PF3-covered Mo(110), slab area 1.12 × 10⁻¹⁴ cm² per cell; RPBE//rev-vdW-DF2; mean adsorption energy per adsorbate (negative if bound) (6.2 per nm²) -0.27 eV
adlayer of dmbd on Ru(0001), 1.59 nm² cell, dmbd: 2,3-dimethylbutadiene; r2SCAN+rVV10//rev-vdW-DF2 (remark: not checked against measurements; a forced packing, past saturation; lies above a mixture of thinner and denser layers in rev-vdW-DF2); mean adsorption energy per adsorbate (negative if bound) (3.1 per nm²) -1.87 eV
adlayer of 1,5-cyclooctadiene on the Ir(211) surface, 1.82 nm² cell, cod: 1,5-cyclooctadiene; r2SCAN+rVV10//rev-vdW-DF2 (remark: not checked against measurements; a forced packing, past saturation); mean adsorption energy per adsorbate (negative if bound) (3.8 per nm²) -1.85 eV
N(CH3)3-covered Rh(111), slab area 1.01 × 10⁻¹⁴ cm² per cell; rev-vdW-DF2 (remark: at best metastable in rev-vdW-DF2); mean adsorption energy per adsorbate (negative if bound) (4.0 per nm²) -0.67 eV
an adlayer of NO on Si-terminated tetragonal MoSi2(112), 1.24 nm² cell; optB88-vdW//rev-vdW-DF2 (remark: not checked against measurements; the surface itself rearranges; at best metastable in rev-vdW-DF2); mean adsorption energy per adsorbate (negative if bound) (6.5 per nm²) -2.70 eV
HfN(100) slab with Hf/N termination and a CO adsorbate layer, slab area 1.03 × 10⁻¹⁴ cm² per cell; rev-vdW-DF2 (remark: not checked against measurements); mean adsorption energy per adsorbate (negative if bound) (1.0 per nm²) -1.13 eV; mean adsorption energy per adsorbate (negative if bound) (3.9 per nm²) -1.14 eV; mean adsorption energy per adsorbate (negative if bound) (5.8 per nm²) -1.13 eV; mean adsorption energy per adsorbate (negative if bound) (7.8 per nm²) -1.13 eV; mean adsorption energy per adsorbate (negative if bound) (9.7 per nm²) -1.12 eV; mean adsorption energy per adsorbate (negative if bound) (10.7 per nm²) -1.02 eV
CH3-covered W(110), slab area 1.14 × 10⁻¹⁴ cm² per cell; r2SCAN+rVV10//rev-vdW-DF2 (remark: lies above a mixture of thinner and denser layers in rev-vdW-DF2); mean adsorption energy per adsorbate (negative if bound) (11.4 per nm²) -1.78 eV
adlayer of vtms on Cu(111), 0.9 nm² cell, vtms: vinyltrimethylsilane, SiC5H12; rev-vdW-DF2 (remark: not checked against measurements; at best metastable in rev-vdW-DF2); mean adsorption energy per adsorbate (negative if bound) (3.3 per nm²) -0.34 eV
an adlayer of PF3 on Co/Si-terminated CoSi2(110), 1.21 nm² cell; rev-vdW-DF2 (remark: not checked against measurements; at best metastable in rev-vdW-DF2; a forced packing, past saturation); mean adsorption energy per adsorbate (negative if bound) (6.6 per nm²) -0.68 eV